First-principles data

| Formula | Space group | Case | Method | Remark | Result |
|---|---|---|---|---|---|
| Ga4AlN3P2 | Cm, #8 | Si_N (next to 3 Al and 1 Ga), 1 in 9 | DFT (PBE) | - | density of states within about 0.4 eV of the Fermi level 0.107 states/eV per atom |
| anti-CdI2-type Ta2C | - | neutral Ta_i, 27-atom cell | DFT (PBE) | - | density of states within about 0.4 eV of the Fermi level 0.323 states/eV per atom |
| SiGe4C | Cm, #8 | - | DFT (r2SCAN) | - | density of states within about 0.4 eV of the Fermi level 0.213 states/eV per atom |
| ZnSiSb2 | P3m1, #156 | - | DFT (LDA) | - | density of states within about 0.4 eV of the Fermi level 0.284 states/eV per atom |
| double perovskite Ba2MnMoO6 | Fm-3m | Rb substituting for Ba, 25% Rb | LAK | - | density of states within about 0.4 eV of the Fermi level 0.101 states/eV per atom; net spin moment of the cell 9 μB; largest spin moment on one atom 4.118 μB |
| CoRuCu2Al8 | I4/mmm | - | LDA (VWN) | - | density of states within about 0.4 eV of the Fermi level 0.506 states/eV per atom |
| Hf2NbCN2 | P3m1, #156 | - | DFT (PBEsol) | - | density of states within about 0.4 eV of the Fermi level 0.291 states/eV per atom |
| C15 CaAl2 | Fd-3m, #227 | neutral V_Al, 24-atom cell | DFT (PBEsol) | - | density of states within about 0.4 eV of the Fermi level 0.500 states/eV per atom |
| Mo2CrN3 | P-6m2, #187 | Sb_Mo, 25% Sb | DFT (LDA) | - | density of states within about 0.4 eV of the Fermi level 0.506 states/eV per atom |
| ZrW2TiSi4 | Pmm2, #25 | Sb_Si (next to 6 Si, 1 Ti, 3 W and 2 Zr), 1 in 16 | DFT (PBE) | - | density of states within about 0.4 eV of the Fermi level 0.550 states/eV per atom |
| VMoCo2Ni2 | C2, #5 | - | WC | - | density of states within about 0.4 eV of the Fermi level 1.181 states/eV per atom |
| Fe3Co3O8 | R-3m | - | DFT (PBEsol) | - | density of states within about 0.4 eV of the Fermi level 0.720 states/eV per atom; spin polarisation near the Fermi level -84.25 %; largest spin moment on one atom 2.230 μB |
| Nb6BiSb | Pm-3, #200 | neutral Bi_Nb, 32-atom cell | DFT (PBEsol) | - | density of states within about 0.4 eV of the Fermi level 0.621 states/eV per atom |
| SnSi2Ge | P3m1 | - | DFT (PBEsol) | doubtful | density of states within about 0.4 eV of the Fermi level 0.085 states/eV per atom |
| D022 TiAl3 | - | neutral H_i, 36-atom cell | DFT (PBEsol) | - | density of states within about 0.4 eV of the Fermi level 0.398 states/eV per atom |
| PdCoIr2Si8 | Cmmm, #65 | Fe_Ir, 1 in 4 | PW91 | - | density of states within about 0.4 eV of the Fermi level 0.326 states/eV per atom |